Simulation summary

Cs2LiTiSb2 (space group Ibam, #72) by r2SCAN+rVV10 -> mean Cs Bader volume 40.7 Å^3, mean Li Bader volume 4.3 Å^3, mean Ti Bader volume 14.8 Å^3, mean Sb Bader volume 53.4 Å^3
Li2La2Rh4B (space group I4/mmm, #139) by r2SCAN meta-GGA -> mean Li Bader volume 3.4 Å^3, mean La Bader volume 20.2 Å^3, mean Rh Bader volume 22.9 Å^3, mean B Bader volume 10.2 Å^3
SrNi4SbAs2 (space group P4/mmm, #123) by r2SCAN meta-GGA -> mean Sr Bader volume 18.9 Å^3, mean Ni Bader volume 13.7 Å^3, mean Sb Bader volume 20.4 Å^3, mean As Bader volume 23.6 Å^3
Bi2CoTiO6 (space group P21/c, #14) by r2SCAN+U -> mean Bi Bader volume 16.4 Å^3, mean Co Bader volume 9.0 Å^3, mean Ti Bader volume 6.8 Å^3, mean O Bader volume 12.2 Å^3
C5H12GaN (space group P21/c, #14) by r2SCAN+rVV10 -> mean N Bader volume 10.4 Å^3, mean H Bader volume 7.9 Å^3, mean Ga Bader volume 14.0 Å^3, mean C Bader volume 8.0 Å^3
K4Au2SbP (space group Amm2, #38) by r2SCAN+rVV10 -> mean K Bader volume 23.0 Å^3, mean Au Bader volume 34.1 Å^3, mean Sb Bader volume 46.0 Å^3, mean P Bader volume 36.4 Å^3
C20H32CdN4O6S2 (space group P-1, #2) by r2SCAN+rVV10 -> mean N Bader volume 10.9 Å^3, mean H Bader volume 6.0 Å^3, mean Cd Bader volume 15.6 Å^3, mean C Bader volume 9.9 Å^3, mean O Bader volume 16.7 Å^3, mean S Bader volume 5.0 Å^3
Ir4Zn (space group I4/m) by r2SCAN meta-GGA -> mean Ir Bader volume 15.2 Å^3, mean Zn Bader volume 9.4 Å^3
Ti3Ir2Sn3 (space group P-62m) by r2SCAN meta-GGA -> mean Ti Bader volume 10.4 Å^3, mean Ir Bader volume 22.4 Å^3, mean Sn Bader volume 22.3 Å^3
Mg3AuGa3 (space group C2/m) by r2SCAN meta-GGA -> mean Mg Bader volume 6.9 Å^3, mean Au Bader volume 31.2 Å^3, mean Ga Bader volume 26.8 Å^3
LaPuN2I (space group P21/m, #11) by r2SCAN meta-GGA -> mean La Bader volume 22.1 Å^3, mean Pu Bader volume 20.6 Å^3, mean N Bader volume 15.7 Å^3, mean I Bader volume 48.1 Å^3
Sr2ScNbO6 (space group P21/c) by r2SCAN meta-GGA -> mean Sr Bader volume 16.1 Å^3, mean Sc Bader volume 8.1 Å^3, mean Nb Bader volume 8.7 Å^3, mean O Bader volume 13.7 Å^3